DFT results

Compound & Space group & System & Functional & Surface energy [J/m²] \\
\hline
Hf2TaFe8Al & P-4m2 & (101) surface & DFT (r2SCAN) & 2.57 \\
triclinic Na₃AgSn₂O₂H₂F₁₀ & P1 & (001)-oriented surface & DFT (r2SCAN) & 0.29 \\
cubic ZnPd₂Ni & Fm3̄m & (211)-oriented surface & DFT (r2SCAN) & 1.71 \\
tetragonal SnHg₂SiAs₄ & I4̄ & (114)-oriented surface & r²SCAN+rVV10 & 0.68 \\
cubic Ir₈Rh₈Sc₆Ge₇ & Fm3̄m & (311)-oriented surface & DFT (r2SCAN) & 1.87 \\
tetragonal Mn₄NbTiSb₂ & P4/mmm & (103)-oriented surface & DFT (r2SCAN) & 1.16 \\
cubic Al₂IrOs₃Ta₂ & Pn3̄m & (321)-oriented surface & DFT (r2SCAN) & 2.78 \\
tetragonal CuNiFe₂Er₂Tb₂C₄ & P4̄m2 & (100)-oriented surface & DFT (r2SCAN) & 2.07 \\
MnNi2Al3 & P-3m1 & (11-20) surface & DFT (r2SCAN) & 1.62 \\
ZrBe4C3 & R-3m & (10-14) surface & DFT (r2SCAN) & 1.42 \\
tetragonal In₂CdGeAs₄ & P4̄2m & (110)-oriented surface & r²SCAN+rVV10 & 0.65 \\
trigonal Cs₃TeO₃I & P3 & (0001)-oriented surface & DFT (r2SCAN) & 0.15 \\